Calculated properties

formula	symmetry	system	functional	remark	result
hafnium(IV) silicate (HfSiO₄)	I4₁/amd, #141	N interstitial defect (Nᵢ)	HSE	a lower state may be missing; an unsure finite-size correction; the carriers may be the host's own; a charge may not be stable; the host's gap may be too narrow; the guest may have taken a host atom's site; this method missed its lab check	E(+5/+3) - E_VBM 0.42 eV; E_CBM - E(+5/+3) 6.83 eV
4H-carborundum	-	Fe atom occupying a Si lattice site (FeSi), on the hexagonal site of Si, net spin 5 μB at charge -1 and 4 μB at charge -2	HISS	this method missed its lab check	E(-1/-2) - E_VBM 2.95 eV; E_CBM - E(-1/-2) 0.73 eV
Co atom dissolved interstitially in amorphous Sc₂O₃	-	mean over cells' lowest sites	DD-PBE0 on r2SCAN geometries	not checked against measurements; a learned potential made the glass; an electronic state is unsure	E(0/-1) - E_VBM 5.28 eV
F on S's site in free-standing monolayer GeS (puckered)	-	-	dielectric-dependent range-separated hybrid r2SCAN	such values missed their lab check	E(+1/0) - E_VBM 1.51 eV; E_CBM - E(+1/0) 1.95 eV; (+1/0) transition level referenced to vacuum -4.63 eV
hafnium(IV) oxide (HfO₂)	Pca2₁, #29	Fe interstitial defect (Feᵢ)	HSE	a lower state may be missing; less sure for a partly filled d or f shell; a charge may not be stable; an unsure finite-size correction; the carriers may be the host's own; the host's gap may be too narrow; this method missed its lab check	E(+5/+4) - E_VBM 0.11 eV; E_CBM - E(+5/+4) 5.98 eV
B-diniobium pentoxide	-	Cr interstitial defect (Crᵢ)	r2SCAN with HSE06 band edges	a lower state may be missing; less sure for a partly filled d or f shell; a charge may not be stable; the host's gap is unsure	E(+3/+2) - E_VBM 3.59 eV; E_CBM - E(+3/+2) 0.47 eV; E(+2/+1) - E_VBM 3.62 eV; E_CBM - E(+2/+1) 0.44 eV
In atom dissolved interstitially in amorphous Ga₂O₃	-	mean over cells' lowest sites	HSE06 on r2SCAN geometries	not checked against measurements; a learned potential made the glass; charge or spin leaves the guest in some cells; an electronic state is unsure; a charge between them is left out, as it didn't stay on the guest	E(+3/+1) - E_VBM 2.96 eV
interstitial Ca atom in phosphosilicate glass with P/Si ratio 1/8	-	mean over cells' lowest sites	r2SCAN+rVV10 on r2SCAN geometries	not checked against measurements; the glass is a bond-switching model	E(+2/0) - E_VBM 2.73 eV
wurtzite gallium mononitride	P6₃mc, #186	Sn–vacancy defect pair (SnGa–VGa), in its lowest form at each charge	r²SCAN	not checked against measurements	E(0/-1) - E_VBM 1.07 eV; ∂(ε(0/-1) − E_VBM)/∂P -2 meV/GPa; pressure coefficient of the depth of the (0/-1) charge transition level below the conduction band edge 37 meV/GPa
zinc-blende gallium monophosphide	F4̄3m, #216	Sb atom occupying a Ga lattice site (SbGa), net spin 0 μB at charge 0 and 1 μB at charge -1	HSE	-	E(0/-1) - E_VBM 2.15 eV; E_CBM - E(0/-1) 0.11 eV
theta-aluminum(III) oxide	C2/m, #12	Hf–H defect pair (Hf_Al–Hᵢ), in its lowest form at each charge	HSE	not checked against measurements	E(0/-1) - E_VBM 6.16 eV; ∂(ε(0/-1) − E_VBM)/∂P 10 meV/GPa; pressure coefficient of the depth of the (0/-1) charge transition level below the conduction band edge 36 meV/GPa
ordered ZnSe₀.₂₅S₀.₇₅	P4̄3m, #215	B atom occupying a Se lattice site (BSe), an ordered alloy	HSE	the host's gap may be too narrow	E(+3/+1) - E_VBM 1.14 eV; E_CBM - E(+3/+1) 1.89 eV; E(+1/-1) - E_VBM 1.24 eV; E_CBM - E(+1/-1) 1.80 eV; E(-1/-2) - E_VBM 2.39 eV; E_CBM - E(-1/-2) 0.64 eV
diamond (carbon)	-	B–H defect pair (B_C–Hᵢ), net spin 0 μB at charge 0 and 1 μB at charge -1	HSE	the pair isn't bound at some charges	E(0/-1) - E_VBM 4.22 eV; E_CBM - E(0/-1) 1.07 eV
Ti atom dissolved interstitially in amorphous Al₃O₃N	-	mean over cells' lowest sites	r2SCAN+rVV10 on r2SCAN geometries	not checked against measurements; a learned potential made the glass	E(+4/+3) - E_VBM 1.65 eV; E(+3/+2) - E_VBM 1.93 eV
aluminium antimonide (AlSb)	F4̄3m, #216	Li atom occupying an Al lattice site (LiAl)	r2SCAN+rVV10 with HSE06 band edges + a polaron self-interaction correction	spin-orbit coupling matters here, and is left out; may be too deep	E(-1/-2) - E_VBM 0.62 eV; E_CBM - E(-1/-2) 1.13 eV
zinc-blende gallium monoarsenide	F4̄3m, #216	O–vacancy defect pair (OAs–VAs), net spin 0 μB at charge +2 and 1 μB at charge +1, in a metastable form at charge +2	HISS	one charge is never the lowest (negative U); this method missed its lab check	E(+2/+1) - E_VBM 0.71 eV; E_CBM - E(+2/+1) 1.01 eV
wurtzite aluminium nitride	-	Hf–Ti defect pair (HfAl–TiAl), in its lowest form at each charge	HSE	the spin is unsure; not checked against measurements	E(0/-1) - E_VBM 5.02 eV; ∂(ε(0/-1) − E_VBM)/∂P 14 meV/GPa; pressure coefficient of the depth of the (0/-1) charge transition level below the conduction band edge 30 meV/GPa
β-trisilicon tetranitride	-	C–C defect pair (CSi–CSi), net spin 1 μB at charge -1 and 0 μB at charge -2, in a metastable form at charge -1	r²SCAN	one charge is never the lowest (negative U); this method missed its lab check	E(-1/-2) - E_VBM 0.91 eV; E_CBM - E(-1/-2) 4.08 eV